Calculated properties

gaseous Rh(MeCp)(CO)2, name: dicarbonyl(methylcyclopentadienyl)rhodium by binary-encounter-Bethe (BEB) theory on G0W0 levels//ωB97X-D3(BJ) (remark: not checked against measurements) → electron-impact total ionization cross section (TICS) at 50 eV 25.3 Å², electron-impact total ionization cross section (TICS) at 70 eV 27.0 Å², electron-impact total ionization cross section (TICS) at 100 eV 26.6 Å², electron-impact total ionization cross section (TICS) at 200 eV 21.6 Å², electron-impact total ionization cross section (TICS) at 500 eV 13.0 Å², electron-impact total ionization cross section (TICS) at 1000 eV 7.93 Å²
amorphous indium gallium zinc oxide with an atomic ratio of In:Ga:Zn = 3:2:1, O atom (bonded to 2 In and 2 Ga; 2.74 Å from the defect) at interstitial H (charge +1; as a hydroxyl; nearest metals Ga at 2.4 Å, Ga at 2.6 Å, Ga at 2.6 Å, In at 2.6 Å and In at 2.9 Å) by LAK on r2SCAN geometries (remark: such values missed their lab check; a learned potential made the glass) → ¹⁷O C_Q -2.26 MHz
amorphous HfO2 with 6.7 F per nm², C atom (bonded to 2 O and C) of intact adsorbed acetic acid, coverage 0.84 per nm² by PBEsol ΔSCF on r2SCAN+rVV10 geometries (remark: its lab check passed, but had no case like this; one small patch, and a learned potential made the glass; the surface is metastable, as it has a lower form; at best metastable, as a reacted form is lower; a bond of the surface opens; less sure, as electrons probably drifted into a level that the hole pulls down) → C 1s binding energy (referenced to the vacuum level of the adsorbate-free surface, calibrated to one measured line) 295.05 eV
chlorine substituting for oxygen in amorphous gallium zinc oxide with Ga:Zn = 1:1 by HSE06 (relaxed in HSE06) (remark: a learned potential made the glass; not checked against measurements; a lower hop is often missed; one hop doesn't show how mobile it is) → σ_site of the lowest single-jump barrier for Cl migration, charge +1 0.57 eV
HfSiO4 in I41/amd, W on Hf's site, in the growth that favours it most, with chemical potentials relative to the elements of -0.04 eV for W and -5.38 eV for Hf by r2SCAN with HSE06 band edges (remark: an unsure finite-size correction; not checked against measurements) → formation energy (charge -4, Fermi level at VBM) 26.72 eV
otherwise clean AlN(112̄0) surface, reaction H2O(g) + C2H5* → OH* + C2H6(g) (exchange with a surface group; the molecule's H atom bonds to the surface group's C atom, and the rest of the molecule stays on the surface) at a surface Al atom, an adjacent nitrogen terminated by hydrogen, lateral cell area 1.07 nm² by r2SCAN+rVV10 → outward dipole of the supercell after the reaction and removal of any gaseous by-product, minus that of the pre-reaction surface -0.06 e Å
Re_6 on the (101) face of α-cristobalite SiO₂, single silanol number 4.9 OH/nm², most stable isomer not lying flat on the surface by r2SCAN+rVV10 (remark: may include a change of the surface itself) → closest Re···Re contact within the cluster 2.40 angstrom, shortest distance to a surface O atom 2.20 angstrom, cluster charge by Bader (QTAIM) partitioning 0.03 e, Σm_Hirshfeld over the cluster atoms (spin only) 2.0 μ_B, cluster–support adhesion energy, E_adh (gas-phase cluster fixed in the adsorbed geometry as reference, positive for binding) 3.49 eV
monoclinic Ga₂O₃, substitutional Fe impurity at the Ga site (Fe_Ga), octahedral Ga site, charge state +1, 2 unpaired electrons, no free-carrier scattering, 1×10²⁰ cm⁻³ by r2SCAN + T-matrix and Boltzmann transport (remark: this method missed its lab check on dopants that give free carriers; leaves out scattering by the defect's spin or reorientation; the change in the bonds probably reaches beyond the atoms calculated) → avg. phonon-defect scattering rate (ΔM only, f = 1.5 THz) 0.017 ns⁻¹, avg. phonon-defect scattering rate (ΔM only, f = 2 THz) 0.061 ns⁻¹, avg. phonon-defect scattering rate (ΔM only, f = 3 THz) 0.30 ns⁻¹, avg. phonon-defect scattering rate (ΔM only, f = 4 THz) 2.4 ns⁻¹, avg. phonon-defect scattering rate (ΔM only, f = 6 THz) 4.6 ns⁻¹
Ti₃AlC(001)/m-HfO₂(001)/Ti₃AlC(001) stack, Hf atom (bonded to 5 O at 1.95 to 2.43 Å; 4.1 Å from the defect's centre; 2.7 Å into the monoclinic HfO2(001) from the electrode's outer plane) at a Ti vacancy (in the electrode's outer plane) in a stack by PBEsol ΔSCF on r2SCAN geometries (remark: atoms' shifts narrowly missed their lab check; one small model of the interface; atoms move off their sites; the stack's own moments are left out; without the defect, a final state screened by an electron from the metal, up to 1 eV under the poorly screened one; a final state screened by an electron from the metal, up to 1 eV under the poorly screened one; the frozen core made Hf's shifts 21% too large in test molecules) → ΔBE (Hf 4f, same atom, with defect minus without) 0.00 eV, initial-state part of the defect-induced Hf 4f BE shift (same atom, with vs. without the defect) -0.24 eV, screening part of the defect-induced Hf 4f core-level shift (same atom, with vs. without the defect) 0.24 eV
Be and Hf co-doped wurtzite GaN (16.7% and 16.7% of cation sites, respectively), cell and ions relaxed to zero stress, one Ga₃₂Be₈Hf₈N₄₈ SQS cell, single ferroelectric domain by HSE06 (remark: the same calculation in r2SCAN+rVV10 missed its lab check) → piezoelectric charge constant d33 10.1 pm/V, piezoelectric charge constant d31 -3.8 pm/V, piezoelectric charge constant d15 -1.6 pm/V, effective thin-film piezoelectric constant d33,f, clamped in plane, along c 6.78 pm/V
amorphous hydrogenated silicon carbide (a-SiC:H) containing 42 at.% hydrogen (Si₄₀C₄₄H₆₀ model), reaction Si-C + H2S → Si-SH + H-C of one molecule with one Si-C bond, site-averaged over 3 representative bonds by r2SCAN+rVV10 (remark: this method missed its lab check on reaction energies; the glass is a bond-switching model; many such bonds gave no path) → ΔE_rxn (vs. free molecule + empty glass, negative = favourable) 1.79 eV
rutile GeO₂ (P42/mnm) with Cl at 3.12% of the O positions and a dopant density of 2.2 × 10²¹ /cm³, regularly spaced neutral dopants, constrained to the pristine r2SCAN cell by r2SCAN (remark: not checked against measurements) → SOC correction to E_F − E_C in a rigid-band model of the pristine host at equal electron density 0.000 eV
diffusion of the pair of substitutional W and a vacancy on Al sites along the Σ5 (310)[001] symmetric tilt grain boundary in L12 Al3Sc by PBEsol (remark: not checked against measurements) → defect segregation energy with respect to bulk Al₃Sc (negative = bound) -2.46 eV
van der Waals heterostructure of monolayer PtSe₂ on polar monolayer Ga₂Se₃ (α-In₂Se₃ structure), 1×1 cell on a 1×1 polar layer, mismatch taken up by the polar layer, as its dipole flips from pointing away from PtSe₂ to pointing at it by optB86b-vdW (remark: not checked against measurements; sensitive to the choice of valence shells) → area-normalized energy change 1.82 meV/Å²
amorphous indium gallium zinc oxide with an atomic ratio of In:Ga:Zn = 1:1:4, O atom (bonded to 1 In and 3 Zn; 3.78 Å from the defect) at interstitial H (charge -1; as a hydroxyl; nearest metals Zn at 2.5 Å, Zn at 2.5 Å, Zn at 2.5 Å, Zn at 2.8 Å and Ga at 3.2 Å) by HSE06 on r2SCAN geometries (remark: such values missed their lab check; a learned potential made the glass; it may ionize in a larger cell; metals trap two of the electrons, and in HSE06 such forms are almost never as stable as charge +1) → ¹⁷O C_Q 1.78 MHz
InGaZnO₄ (amorphous, low density, 5.53 g/cm³), O atom (neighbours Ga at 1.78 Å (which has 4 O), In at 1.98 Å (4 O); 3.89 Å from the defect) at an O vacancy (charge +2; the missing O was bonded to 3 In and 1 Zn; nearest metals In at 2.2 Å, In at 2.4 Å, In at 2.8 Å, In at 3.3 Å and Zn at 3.5 Å), 1 eV line broadening, absolute energy scale set by the measured peak of ZnO by r2SCAN with a full core hole (remark: such values missed their lab check; a learned potential made the glass; includes a lasting rearrangement of the glass) → O K-edge absorption onset at a cross section of 0.25 Mb 530.36 eV, absorption-weighted mean photon energy ⟨E⟩ at the O K edge from 528 to 548 eV 538.26 eV, E_peak (O K-edge XAS, peak 1 of 3) 533.1 eV, E_peak (O K-edge XAS, 2nd of 3 peaks) 535.4 eV, O K-edge absorption peak energy (3rd of 3 peaks) 542.6 eV
amorphous In-Ga-Zn oxide (In:Ga:Zn = 1:3:6), O atom (neighbours Zn at 1.95 Å (which has 4 O), Zn at 1.99 Å (4 O), Zn at 2.01 Å (4 O), Zn at 2.11 Å (4 O)), defect-free, quenched sample 6, 1 eV broadening, energy scale calibrated to ZnO's measured peak by r2SCAN with a full core hole (remark: not checked against measurements; a learned potential made the glass) → O K-edge XANES peak height (absolute cross section, peak 1 of 5) 1.21 Mb, O K-edge XAS peak cross-section (peak 2 of 5) 1.02 Mb, oxygen K-edge X-ray absorption cross section at peak 3 of 5 0.43 Mb, O K-edge XAS peak cross-section (peak 4 of 5) 0.41 Mb, O K-edge XAS peak cross-section (peak 5 of 5) 0.44 Mb
bixbyite In2O3 in Ia-3, Rh on In's site, charge +1, spin 1/2, on the In site with 6 O at a mean 2.18 Å, about Ci symmetry, nucleus: O with 1 Rh at 1.99 Å and 3 In at 2.22 to 2.29 Å, 1.99 Å from the atom with the most spin, mean of 2 alike by HSE06 → p-orbital spin population in the atom's PAW sphere 0.046 electrons
reaction MoH2Cp2* + O* → MoH2(Cp)* + cyclo[CH(O)CHCHCHCH]* on Mo(110) precovered with 11.4 O per nm², simulation cell of 1.75 nm² in the surface plane by harmonic transition-state theory on optB88-vdW//rev-vdW-DF2 (remark: the same calculation in rev-vdW-DF2 missed its lab check on clean surfaces' barriers; an adsorbate's ring lies on the surface, and has nearly left its metal; the layer rearranges into a lower form than its reference; the layer has a lower arrangement that the search missed; the barrier may be far too high, as the path may not begin at the reactant's lowest pose; the barrier may be too low, as DFT didn't follow the whole path; DFT didn't follow the whole path; may be too fast, as any rise to the separated fragments isn't counted) → common logarithm of the rate constant of the forward reaction in s⁻¹ per site, at 200 °C and unit coverages -7.6, common logarithm of the rate constant of the forward reaction in s⁻¹ per site, at 300 °C and unit coverages -3.9, common logarithm of the rate constant of the forward reaction in s⁻¹ per site, at 400 °C and unit coverages -1.4
clean CoO(100), reaction Co* + ZrCl4(g) → [1 Zr in Co's place, with 2 Cl adsorbed]* + CoCl2(g) at a top Co atom (originally bonded to 5 O), lateral cell area of 1.42 nm² by HSE06-D3(BJ)//r2SCAN+rVV10 (remark: not checked against measurements) → ΔE_conv -1.97 eV
monoclinic ZrO₂ in #14, O-Ta pair (Oᵢ–Ta_Zr), charge 0, spin 1/2, about C1 symmetry, nucleus: Zr with 7 O at 2.06 to 2.30 Å, 3.12 Å from the atom with the most spin by DD-PBE0 on HSE06 geometries (remark: this charge is never the stable one) → Voronoi spin population of the atom -0.008 electrons
a shorted capacitor of wurtzite Al0.67Sc0.33N (0001) between Ti-ended TiN(111) electrodes, 8 cation planes thick, ordered alloy with zigzag chains of the rarer cation, rock-salt TiN strained to fit the film, single domain, with 1/3 F added for each outermost cation at its top interface, polarized toward the top interface, at the interface that the polarization points toward by r2SCAN+rVV10 (remark: not checked against measurements; the electrode is strained by up to 5.6%) → interfacial F–Ti contact density (F in the film, Ti in the electrode) 10.9 per nm², smallest interatomic separation between film-side F and electrode-side Ti 2.14 angstrom, average F(film)–Ti(electrode) bond length 2.15 angstrom, interfacial Sc–Ti contact density (Sc in the film, Ti in the electrode) 3.6 per nm², smallest interatomic separation between film-side Sc and electrode-side Ti 2.95 angstrom, average Sc(film)–Ti(electrode) bond length 2.95 angstrom
OH⁻-mediated Si–Si scission of SiH₃-SiH₃ (a cluster representing silicon) in aqueous medium, explicit solvation by 2 further H2O, 1 mol dm⁻³ etchant, by an associative mechanism by ωB97M-V/SMD//B3LYP-D4 (remark: this method missed its lab check; the change with temperature is unreliable) → largest free energy barrier at 80 °C measured from the reactants or any preceding minimum 46.1 kJ mol⁻¹, lg(k/s⁻¹) per bond from Eyring theory at 80 °C and c(etchant) = 1 mol/L 6.1
N on Si's site with added H near the interface of Si4O5N2 on Si(001), 7.3 Å into the Si from interface 1 by r2SCAN (remark: one site in one model; the passivant doesn't stay bonded at the defect; not checked against measurements) → energy of the passivation reaction with respect to free H₂ molecules, for a Fermi level at the center of the Si bandgap (negative values exothermic) -0.56 eV
Ta4N5 in I4/m, Ga on Ta's site, rich limits set by the pure elements or spontaneous vacancies, ignoring other compounds by optB86b-vdW on r2SCAN geometries (remark: not checked against measurements) → dissolution energy of Ga from bulk Ga (Ta-rich) 3.28 eV, dissolution energy of Ga from bulk Ga (N-rich) 0.73 eV
amorphous In-Ga mixed oxide with a molar In-to-Ga ratio of 1:5, Ga atom (bonded to 5 O at 1.88 to 1.98 Å) (the higher in coupling of 2 such), quenched sample no. 7, free of defects by LAK on r2SCAN geometries (remark: such values missed their lab check; a learned potential made the glass) → ⁷¹Ga QCC (C_Q) 19.0 MHz
pristine rutile GeO₂(110) after adsorption of 5.6 HCl/nm², removal of one surface atom as H2O(g), lateral cell area of 1.07 nm² by rev-vdW-DF2//r2SCAN+rVV10 (remark: not checked against measurements; an upper bound; sensitive to the slab's thickness) → E_removal (easiest site found, any ligands from the surface) 0.88 eV
amorphous hydrogenated silicon-rich nitride (SiN:H) with 13 atomic percent hydrogen (simulation cell Si₅₂N₅₆H₁₆), reaction Si-Si + H2 → Si-H + H-Si of one molecule with one Si-Si bond, for cleavage of one typical 2.43 Å bond between the Si under attack (bound to 1 H, 2 N, 1 Si) and the departing Si (bound to 3 N, 1 Si, at 91°, 98° and 145° to that bond) by transition-state theory on r2SCAN+rVV10 (remark: not checked against measurements; the glass is a bond-switching model; other bonds change too; no tunnelling or back reaction) → log10 of the pre-exponential factor in s⁻¹ at 25 °C, including the zero-point contribution 11.7, intrinsic rate constant at 400 °C with the molecule in place at the bond (log10 of the value in s⁻¹) -5.9, log10 per-bond rate (s⁻¹, equilibrated with 1 bar of gas, 400 °C) -10.6, log10 of the pre-exponential factor in s⁻¹ at 400 °C, including the zero-point contribution 11.4, intrinsic rate constant at 900 °C with the molecule in place at the bond (log10 of the value in s⁻¹) 1.2, log10 per-bond rate (s⁻¹, equilibrated with 1 bar of gas, 900 °C) -3.3
product complex of the gas-phase ligand exchange MgCp2 + AlCl3 → MgCpCl + AlCpCl2, in the singlet electronic state by r2SCAN-D4//ωB97X-D3(BJ) (remark: not checked against measurements) → 298 K enthalpy referenced to the isolated reactants -125.2 kJ mol⁻¹
the reactant complex of the gas-phase ligand exchange Ni(C2H5)Cl + Zn(C2H5)2 → Ni(C2H5)2 + Zn(C2H5)Cl, singlet by ωB97M-V//ωB97X-D3(BJ) (remark: not checked against measurements) → 298 K enthalpy referenced to the isolated reactants -68.2 kJ mol⁻¹
O monovacancy close to the am-Al₂O₃/beta-Ga₂O₃(2̄01) heterointerface, at a depth of 0.7 Å in amorphous Al₂O₃ from interface 2 by r2SCAN (remark: one site in one model; a metastable level in HSE06; the same calculation in HSE06 missed its lab check) → (+1/0) trap energy level above the β-Ga₂O₃ valence band (E_T − E_V) 2.83 eV
amorphous indium gallium zinc oxide with an atomic ratio of In:Ga:Zn = 1:4:1, O atom (of a hydroxyl; neighbours Ga at 1.91 Å (which has 5 O), In at 2.22 Å (5 O), Ga at 2.30 Å (5 O); H at 1.022 Å; 1.02 Å from the defect) at interstitial H (charge +1; as a hydroxyl; nearest metals Ga at 2.3 Å, In at 2.5 Å, In at 2.5 Å, Ga at 2.6 Å and Ga at 2.8 Å) by LAK with a full core hole on r2SCAN geometries (remark: such values missed their lab check; a learned potential made the glass) → oxygen K-edge absorption threshold shift ΔE relative to the same atom in the absence of the defect 1.59 eV, E_centroid(with defect) − E_centroid(without defect) for the same atom's O K-edge absorption 0.89 eV